Computed values

ZrRuSb (F-43m), (110) surface, 15.5 Å film
functional: HISS
electron work function: 4.0 eV

La₂Ni₃Si₂, (001)-oriented film, thickness ≈ 12 Å, indices referred to the ordered cell
functional: DFT (PBEsol)
electron work function: 3.8 eV

Au₅Cu, (100)-oriented film, about 10 Å thick, with zinc in place of the outermost gold
functional: r2SCAN meta-GGA
electron work function: 4.2 eV

TiMo₃, (010)-oriented film, roughly 9 Å in thickness, corresponding to a {110} face of the cubic parent
functional: HSE12s+SOC
electron work function: 4.6 eV

La₃Pd₂CuAl₃ (No. 189), (101̄0)-oriented surface, 6.3-Å-thick slab
functional: HSE06 hybrid DFT
electron work function: 2.5 eV

TiAgIn (No. 194), (112̄0)-oriented surface, 7.0-Å-thick slab
functional: HSE06 hybrid DFT
electron work function: 4.5 eV

TaCo₄Al₃ (No. 139), (100)-oriented surface, 8.2-Å-thick slab
functional: HSE06 hybrid DFT
remark: doubtful
electron work function: 4.6 eV

UAsS (I4/mmm), (100) surface, 3.8 Å film
functional: DFT (PBEsol)
electron work function: 4.6 eV

Mg₄Ag₅Sn (No. 123), (110)-oriented surface, 7.2-Å-thick slab
functional: r2SCAN meta-GGA
electron work function: 4.1 eV

Hf₂ZrIrAu₂Al₃ (No. 38), (010)-oriented surface, 17.5-Å-thick slab
functional: DFT (PBEsol)
electron work function: 3.8 eV

UNI (No. 129), two-dimensional crystal, 1L nanosheet
functional: rVV10
remark: doubtful
electron work function: 4.5 eV

ZrAsS (No. 71), (100)-oriented surface, 8.9-Å-thick slab
functional: DFT-LDA
electron work function: 4.4 eV

SrPdAs (No. 194), (112̄0)-oriented surface, 6.4-Å-thick slab
functional: HSE06 hybrid DFT
electron work function: 3.3 eV

Sr4Zn (I4/m), (101) surface, 3.7 Å film
functional: BEEF-vdW
electron work function: 2.7 eV

IrGe4 (Ccce), (001) surface, 5.7 Å film
functional: HSEsol
electron work function: 4.3 eV

ZrMoSi (No. 62), (100)-oriented surface, 10.4-Å-thick slab
functional: DFT (PBEsol)
electron work function: 3.2 eV

ordered Cd₀.₅Hg₀.₅Te, Ga atom occupying a Hg lattice site in a sheet, substituted fraction x = 1/8
functional: AM05
remark: doubtful
electron work function: 4.1 eV

TaMoB (No. 63), (001)-oriented surface, 7.9-Å-thick slab
functional: r2SCAN meta-GGA
electron work function: 3.8 eV

ZrRuAl (No. 63), (100)-oriented surface, 4.1-Å-thick slab
functional: r2SCAN meta-GGA
electron work function: 4.4 eV

YbMn₂Ge₂ (No. 139), (100)-oriented surface, 7.8-Å-thick slab
functional: HISS
remark: doubtful
electron work function: 3.9 eV

BaPd₂SnSb (No. 129), (100)-oriented surface, 7.0-Å-thick slab
functional: r2SCAN meta-GGA
electron work function: 3.5 eV

MnPd4 (I4/m), (001) surface, 7.8 Å film
functional: DFT-LDA
remark: not the ground state
electron work function: 5.2 eV

Y2CuGa (P4/mmm), (110) surface, 7.3 Å film
functional: DFT-LDA
electron work function: 3.6 eV

Si₃CSn₂ (No. 8), (010)-oriented surface, 7.7-Å-thick slab
functional: r2SCAN meta-GGA
electron work function: 4.7 eV